First-principles data

We ran r2SCAN+U on NaSrCrF6 (P21/c) and found that its maximum phonon frequency is 624 cm^-1, its average phonon wavenumber is 265 cm^-1, its T_D derived from the average phonon frequency is 508 K, its largest phonon DOS gap is 84 cm^-1, its zero-point energy is 49.3 meV per atom and its specific heat at constant volume at 298 K is 0.690 J/(g K).
When KLi₂BO₃ (#62) is calculated with DFT-r2SCAN, the maximum phonon frequency is 1396 cm^-1, the frequency of the highest longitudinal optical (LO) mode at the Γ point is 1396 cm^-1, the average phonon wavenumber is 468 cm^-1, the T_D derived from the average phonon frequency is 897 K, the largest phonon DOS gap is 273 cm^-1 and the zero-point energy is 86.9 meV per atom.
We ran DFT-r2SCAN on La₂Zr₂O₅Se₂ (#139) and found that its maximum phonon frequency is 944 cm^-1, its frequency of the highest longitudinal optical (LO) mode at the Γ point is 944 cm^-1, its average phonon wavenumber is 264 cm^-1, its T_D derived from the average phonon frequency is 506 K, its largest phonon DOS gap is 82 cm^-1 and its zero-point energy is 49.1 meV per atom.
When Rb₄SiTe₄ (#137) is calculated with r2SCAN+rVV10, the maximum phonon frequency is 353 cm^-1, the frequency of the highest longitudinal optical (LO) mode at the Γ point is 352 cm^-1, the average phonon wavenumber is 101 cm^-1, the T_D derived from the average phonon frequency is 194 K, the largest phonon DOS gap is 177 cm^-1 and the zero-point energy is 18.8 meV per atom.
When BiSc2RuO8 (Cmmm) is calculated with DFT-r2SCAN, the maximum phonon frequency is 751 cm^-1, the average phonon wavenumber is 358 cm^-1, the T_D derived from the average phonon frequency is 686 K, the largest phonon DOS gap is 0 cm^-1, the zero-point energy is 66.5 meV per atom and the specific heat at constant volume at 298 K is 0.435 J/(g K).
When Ag₂TiI₆O₁₈ (#148) is calculated with DFT-r2SCAN, the maximum phonon frequency is 813 cm^-1, the average phonon wavenumber is 328 cm^-1, the T_D derived from the average phonon frequency is 628 K, the largest phonon DOS gap is 78 cm^-1, the zero-point energy is 60.9 meV per atom and the specific heat at constant volume at 298 K is 0.402 J/(g K).
When the barium cobalt oxide BaCo₃O₆ (#12) is calculated with r2SCAN+U, the maximum phonon frequency is 673 cm^-1, the frequency of the highest longitudinal optical (LO) mode at the Γ point is 672 cm^-1, the average phonon wavenumber is 415 cm^-1, the T_D derived from the average phonon frequency is 797 K, the largest phonon DOS gap is 0 cm^-1 and the zero-point energy is 77.3 meV per atom.
We ran DFT-r2SCAN on D019 Co3Pt (P63/mmc) and found that its maximum phonon frequency is 278 cm^-1, its average phonon wavenumber is 190 cm^-1, its T_D derived from the average phonon frequency is 364 K, its largest phonon DOS gap is 10 cm^-1, its zero-point energy is 35.3 meV per atom and its specific heat at constant volume at 298 K is 0.249 J/(g K).
We ran DFT-r2SCAN on ordered CaHf₀.₅Zr₀.₅N₂ (#10) and found that its maximum phonon frequency is 641 cm^-1, its average phonon wavenumber is 334 cm^-1, its T_D derived from the average phonon frequency is 642 K, its largest phonon DOS gap is 0 cm^-1, its zero-point energy is 62.2 meV per atom and its specific heat at constant volume at 298 K is 0.389 J/(g K).
When Li₂SnTeO₆ (#34) is calculated with DFT-r2SCAN, the maximum phonon frequency is 785 cm^-1, the frequency of the highest longitudinal optical (LO) mode at the Γ point is 785 cm^-1, the average phonon wavenumber is 393 cm^-1, the T_D derived from the average phonon frequency is 755 K, the largest phonon DOS gap is 24 cm^-1 and the zero-point energy is 73.2 meV per atom.
When monazite-type CaSeO₄ is calculated with DFT-r2SCAN, the maximum phonon frequency is 953 cm^-1, the frequency of the highest longitudinal optical (LO) mode at the Γ point is 953 cm^-1, the average phonon wavenumber is 386 cm^-1, the T_D derived from the average phonon frequency is 741 K, the largest phonon DOS gap is 341 cm^-1 and the zero-point energy is 71.8 meV per atom.
We ran DFT-r2SCAN on NiSeS (#198) and found that its maximum phonon frequency is 383 cm^-1, its average phonon wavenumber is 202 cm^-1, its T_D derived from the average phonon frequency is 387 K, its largest phonon DOS gap is 91 cm^-1, its zero-point energy is 37.5 meV per atom and its specific heat at constant volume at 298 K is 0.404 J/(g K).